Computed values

With r2SCAN+rVV10, we obtain for the reaction O-[C5H13O2Si]* + Hf(MeCp)2Me(OMe) → O-Hf(MeCp)2(OMe)* + [C5H13O2Si]Me (Hf(MeCp)2Me(OMe) = methoxo(methyl)bis(methylcyclopentadienyl)hafnium) at a full inhibitor layer of trimethoxy(propyl)silane (bound by Si(nPr)(OMe)3 + H* → SiC5H13O2* + CH4O; 2.8 per nm²) on amorphous SiO2 with 4.1 OH per nm² (1.45 nm² cell) (remark: not checked against measurements; from a constrained structure, not a true saddle; one patch of a glass that a learned potential made; the slab has a lower form) an E_TS relative to the separated reactants of 3.06 eV and an E_a from the adsorbed state of 3.76 eV.
Calculations on a 3-atom Co nanocluster on the (0001) face of 4H-SiC, with one hydrogen atom bound to each outermost silicon atom (lowest-energy configuration found, surface reaction allowed) with rev-vdW-DF2 (remark: the same calculation in r2SCAN+rVV10 missed its lab check; it reacts with the surface, and a lower structure may well be missing) yield an E_b/n relative to isolated adatoms (positive = attractive) of 0.66 eV, an energy per atom relative to the bulk metal of 1.86 eV and an energy released per atom on forming the adsorbed cluster from free gas-phase atoms (positive if exothermic) of 3.31 eV.
With r2SCAN+rVV10, we obtain for the reaction RuO3(OH)* + H2 → (RuO3(OH)·H2)* (with its H-H bond parted) on Cu2O(100) with 5.6 bridging OH per nm² (a model of copper's native oxide), carrying the product of O-H* + RuO4 → O-RuO3(OH)* (simulation cell cross-section 1.43 nm²) (remark: the precursor's own reaction is doubtful) a H-O distance at the transition state (a bond that the reaction forms, shorter of two) of 1.45 Å, a H-O distance at the transition state (a bond that the reaction forms, longer of two) of 1.67 Å, a H-H distance at the transition state, for a bond that the reaction breaks of 0.85 Å, a lower bound on ν_imag of the transition state of 874 cm-1 and a ZPE correction to the transition-state energy, relative to the separated reactants of 0.08 eV.
Calculations on RbAu3Ga2 [Pnma] (r2SCAN structure, axes b < c < a) with r2SCAN with spin–orbit coupling yield a ρ₀λ product along a (constant mean free path approximation) of 36.8 ×10⁻¹⁶ Ω m², a (ρ₀λ)_b, constant mean free path of 20.1 ×10⁻¹⁶ Ω m², a ρ₀λ product along c (constant mean free path approximation) of 66.7 ×10⁻¹⁶ Ω m² and a constant-mean-free-path ρλ (harmonic mean over the three principal axes) of 32.6 ×10⁻¹⁶ Ω m².